Calculated properties

1. Sb2O3 in P21/c: r2SCAN+rVV10 (remark: doubtful: it includes the strain energy of another functional's geometry) energy relative to the Pccn structure 27.44 meV/atom